Calculated properties

compound & space group & system & functional & remark & result & lab value \\
\hline
cubic CdY$_{2}$Se$_{4}$ & #227 & under 0.5 GPa & RPBE & - & hole effective mass m$_{h}$* harmonically averaged over directions 0.356 m_0 & - \\
Sn2Ge2SeTe3 & Cm & -1.6% uniaxial strain along [001] & AM05 & doubtful & hole effective mass m$_{h}$* harmonically averaged over directions 0.135 m_0 & - \\
rhombohedral AlGaO$_{3}$ & #161 & (0001) plane strained biaxially by -1.6% & GLLB-SC & - & hole effective mass m$_{h}$* harmonically averaged over directions 1.700 m_0 & - \\
Tl4Ga4Se6TeS & Amm2 & - & PBE & - & hole effective mass m$_{h}$* harmonically averaged over directions 0.703 m_0 & - \\
double perovskite TiLa$_{2}$MgO$_{6}$ & - & [010]–[100] shear strain: +1.5% & LDA & doubtful & hole effective mass m$_{h}$* harmonically averaged over directions 1.153 m_0 & - \\
trigonal GeBi$_{3}$SbTe$_{7}$ & #156 & under uniaxial strain of +1.2% in the [11$\bar{2}$0] direction & LDA & doubtful: the gap is so narrow that the bands may be inverted & hole effective mass m$_{h}$* harmonically averaged over directions 0.056 m_0 & - \\
Y2SSe2 & P-6m2 & - & PBE & - & hole effective mass m$_{h}$* harmonically averaged over directions 0.289 m_0 & - \\
rhombohedral Pb$_{3}$Ge$_{3}$WO$_{12}$ & #146 & - & PBEsol & doubtful & hole effective mass m$_{h}$* harmonically averaged over directions 4.178 m_0 & - \\
tetragonal HfAl$_{2}$BaO$_{6}$ & #123 & - & WC & - & hole effective mass m$_{h}$* harmonically averaged over directions 2.179 m_0 & - \\
K2NiF4-type distrontium stannate & #139 & (100) plane strained biaxially by -2.4% & PBEsol & - & hole effective mass m$_{h}$* harmonically averaged over directions 1.291 m_0; mean biaxial stress (tension positive) -7.558 GPa & - \\
orthorhombic SnBe$_{2}$SiN$_{4}$ & #40 & - & LDA & - & hole effective mass m$_{h}$* harmonically averaged over directions 0.672 m_0; relative energy vs. I$\bar{4}$ ordering 77.26 meV per atom & - \\
TiZrS4 & P3m1 & -0.75% uniaxial strain along [11-20] & PBE+D3(BJ) & doubtful: the gap is so narrow that the bands may be inverted & hole effective mass m$_{h}$* harmonically averaged over directions 0.559 m_0 & - \\
beta-indium(II) selenide & - & (0001) plane strained biaxially by -4.5% & r2SCAN+D3(BJ)-ATM & - & hole effective mass m$_{h}$* harmonically averaged over directions 0.356 m_0; energy relative to the unstrained structure 35.51 meV per atom; mean biaxial stress (tension positive) -4.543 GPa & unstrained InSe (γ, R3m): hole mass = 0.17 m_e (along c, photoluminescence) \\
monoclinic Zn$_{2}$HgCdS$_{4}$ & #8 & (100)-plane biaxial strain: -3%, cell clamped out of plane & PBEsol & - & hole effective mass m$_{h}$* harmonically averaged over directions 0.288 m_0; mean biaxial stress (tension positive) -4.994 GPa & - \\
rhombohedral Hf$_{2}$Si$_{3}$C$_{5}$ & #160 & - & r2SCAN & - & hole effective mass m$_{h}$* harmonically averaged over directions 0.493 m_0 & - \\
arsenopyrite (iron sulfarsenide) & - & (100)-plane biaxial strain: -4.5%, cell clamped out of plane & r2SCAN & doubtful & hole effective mass m$_{h}$* harmonically averaged over directions 1.152 m_0 & - \\
rhombohedral SbTaC$_{2}$ & #160 & - & LDA & - & hole effective mass m$_{h}$* harmonically averaged over directions 0.570 m_0 & - \\
4H-carborundum & - & +2.4% strain along [1$\bar{1}$00], no Poisson relaxation & PBEsol & - & hole effective mass m$_{h}$* harmonically averaged over directions 0.580 m_0; energy relative to the unstrained structure 8.313 meV per atom; uniaxial normal stress (compression negative) 11.34 GPa & unstrained SiC (4H, P63mc): hole mass = 1 m_e (300 K) \\
rhombohedral TlYO$_{3}$ & #155 & - & LDA & - & hole effective mass m$_{h}$* harmonically averaged over directions 2.127 m_0 & - \\
monoclinic Mo$_{4}$Se$_{5}$S$_{3}$ & #8 & +1% strain along [010], no Poisson relaxation & LAK & - & hole effective mass m$_{h}$* harmonically averaged over directions 0.824 m_0 & - \\
orthorhombic Li$_{3}$SbO$_{4}$ (lithium orthoantimonate) & #31 & - & TPSS & - & hole effective mass m$_{h}$* harmonically averaged over directions 1.196 m_0 & - \\
monoclinic Al$_{4}$PAs$_{2}$Sb & #8 & - & rSCAN & - & hole effective mass m$_{h}$* harmonically averaged over directions 0.268 m_0 & - \\
monoclinic InScYN$_{3}$ & #8 & [001]–[010] shear strain: +1.5% & PBEsol & - & hole effective mass m$_{h}$* harmonically averaged over directions 0.464 m_0; energy relative to the unstrained structure 1.042 meV per atom; shear stress τ 1.745 GPa & - \\
orthorhombic Hf$_{2}$SnSiO$_{8}$ & #35 & - & PBEsol & - & hole effective mass m$_{h}$* harmonically averaged over directions 1.965 m_0 & - \\